[GGA-PBEsol] trigonal Sn3Ge4Si5 (space group #156): a-axis lattice constant = 4.070 Å, lattice parameter c = 20.24 Å
[GGA-PBEsol] gamma-Nb4N3 (space group #139), O on the N site (site 1 of 2), 6.67% O: a-axis lattice constant = 4.363 Å, lattice parameter c = 8.577 Å, average nearest-neighbor distance at the 6-coordinate dopant site = 2.240 Å, relative change in mean atomic volume = 0.156 %
[GGA-PBEsol] trigonal SnGe9Si2 (space group #156), Sb on the Sn site, 1 in 4: a-axis lattice constant = 4.023 Å, lattice parameter c = 19.97 Å, average nearest-neighbor distance at the 4-coordinate dopant site = 2.633 Å, relative change in mean atomic volume = 0.250 %
[GGA-PBE] defect chalcopyrite Al2CdTe4 (space group #82): a-axis lattice constant = 6.273 Å, lattice parameter c = 11.94 Å [experiment: a = 6.011, c = 12.21 Å (defect chalcopyrite, 298 K, structure uncertain)]
[GGA-PBE] rhombohedral Zr4CN3 (space group #166): a-axis lattice constant = 3.271 Å, lattice parameter c = 32.02 Å
[GGA-PBE] wurtzite SiGe (space group P63mc): a-axis lattice constant = 3.952 Å, lattice parameter c = 6.526 Å
[GGA-PBE] wurtzite ZnO (space group #186): a-axis lattice constant = 3.287 Å, lattice parameter c = 5.306 Å, crystal density = 5.443 g cm⁻³, mean nearest-neighbour (NN) spacing = 2.003 Å, mean interatomic distance between zinc and its 4 nearest neighbouring atoms = 2.005 Å [experiment: a = 3.249, c = 5.207 Å (wurtzite, 298 K, natural zincite), density 5.6 g/cm³ (zincite)]
[GGA-PBE] tetragonal NiO (space group #139), Fe on the Ni site, under +2.4% of biaxial strain in the (001) plane, 6.25% Fe (remark: not the ground state): a-axis lattice constant = 3.045 Å, lattice parameter c = 4.132 Å, average nearest-neighbor distance at the 6-coordinate dopant site = 2.122 Å, relative change in mean atomic volume = 0.536 %
[PBE+D3(BJ)] rhombohedral InSbSeTe2 (space group #160): a-axis lattice constant = 4.189 Å, lattice parameter c = 28.74 Å
[rVV10] orthorhombic ThBaBr6 (space group #51) (remark: doubtful: this method may have relaxed the cell to another structure than the given one): a-axis lattice constant = 9.508 Å, lattice parameter b = 4.592 Å, lattice parameter c = 11.61 Å
[GGA-PBEsol] TaS2, sheet: a-axis lattice constant = 3.296 Å, thickness between the outermost atoms = 3.115 Å
[GGA-PBE] tetragonal CuLi5O2S (space group #123): a-axis lattice constant = 3.841 Å, lattice parameter c = 7.730 Å
[GGA-PBEsol] rocksalt ScS: a-axis lattice constant = 5.145 Å, crystal density = 3.756 g cm⁻³, mean nearest-neighbour (NN) spacing = 2.572 Å, shortest interatomic distance = 2.572 Å [experiment: a = 5.192 Å (NaCl type), density 3.66 g/cm³ (NaCl type, 298 K)]
[GGA-PBE] FePtNi (space group P3m1), Co substituting for Fe, under -1% of biaxial strain in the (0001) plane, 11.1% Co: a-axis lattice constant = 2.647 Å, lattice parameter c = 6.400 Å, average nearest-neighbor distance at the 12-coordinate dopant site = 2.607 Å, relative change in mean atomic volume = -0.120 %
[GGA-PBEsol] ZrCuSi2 (space group P4/nmm), Ge substituting for Si (8-fold site), 1 in 16: a-axis lattice constant = 3.676 Å, lattice parameter c = 8.975 Å, average nearest-neighbor distance at the 8-coordinate dopant site = 2.725 Å, relative change in mean atomic volume = 0.457 %
[GGA-PBEsol] orthorhombic CoRh (space group #38), Mn on the Co site, under -1.2% of biaxial strain in the (10-10) plane, 1 in 16: a-axis lattice constant = 4.088 Å, lattice parameter b = 2.588 Å, lattice parameter c = 4.575 Å, average nearest-neighbor distance at the 12-coordinate dopant site = 2.586 Å, relative change in mean atomic volume = 0.014 %
[GGA-PBEsol] monoclinic IrTiSi2 (space group #11): a-axis lattice constant = 4.646 Å, lattice parameter b = 3.994 Å, lattice parameter c = 6.113 Å, crystal density = 8.795 g cm⁻³, mean nearest-neighbour (NN) spacing = 2.428 Å, cell angle beta (conventional cell) = 99.49 degrees
[GGA-PBE] Au (space group Im-3m), Ag substituting for Au, 1 in 32: a-axis lattice constant = 3.303 Å, average nearest-neighbor distance at the 8-coordinate dopant site = 2.865 Å, relative change in mean atomic volume = -0.012 %
[GGA-PBE] cubic Co (space group #225): a-axis lattice constant = 3.523 Å, crystal density = 8.954 g cm⁻³, mean nearest-neighbour (NN) spacing = 2.491 Å, shortest interatomic distance = 2.491 Å [experiment: a = 3.544 Å (fcc, high-temperature phase), density 8.8 g/cm³ (fcc, 298 K)]
[r²SCAN] tetragonal HgCu2Br4 (space group #121), Cd on the Hg site, 1 in 5: a-axis lattice constant = 5.659 Å, lattice parameter c = 12.01 Å, average nearest-neighbor distance at the 4-coordinate dopant site = 2.637 Å, relative change in mean atomic volume = -0.348 %
[GGA-PBEsol] orthorhombic AlSb (space group #63): a-axis lattice constant = 5.605 Å, lattice parameter b = 6.273 Å, lattice parameter c = 5.220 Å
[GGA-PBE] HfTiSi2 (space group P21/m), Al substituting for Si (next to 4 Hf, 2 Si and 3 Ti), 25% Al: a-axis lattice constant = 5.228 Å, lattice parameter b = 3.712 Å, lattice parameter c = 6.859 Å, average nearest-neighbor distance at the 9-coordinate dopant site = 2.695 Å, relative change in mean atomic volume = 3.280 %
[GGA-PBE] rhombohedral NbTa2TiC4 (space group #160), Mg on the Ti site, 1 in 4: a-axis lattice constant = 3.154 Å, lattice parameter c = 30.81 Å, average nearest-neighbor distance at the 6-coordinate dopant site = 2.260 Å, relative change in mean atomic volume = 0.648 %
[GGA-PBE] half-Heusler NiScSb (space group #216), Pb on the Sb site, 1 in 8: a-axis lattice constant = 6.134 Å, average nearest-neighbor distance at the 4-coordinate dopant site = 2.708 Å, relative change in mean atomic volume = 0.900 %